Simulation summary

(110) Rb2OsF6 surface (Fm-3m, no. 225), t_film = 12.2 Å
functional: r²SCAN
remark: doubtful: the cells may be in different spin or electronic states, so their differences needn't come from the stated change
surface energy: 0.0 J/m²

(100) SrB2C2 surface (P4/mbm, no. 127), t_film = 10.8 Å
functional: PET-OMat-S (machine-learned potential)
surface energy: 1.9 J/m²